First-principles data

Cs3F6Np (C2/m) was studied in r2SCAN+U, where its formation energy equals -3.39 eV per atom.

Y2Ga2Al (C2/m) was studied in r2SCAN meta-GGA, where its log moment slope with log volume equals -0.20 and its hydrostatic bulk modulus equals 77.7 GPa.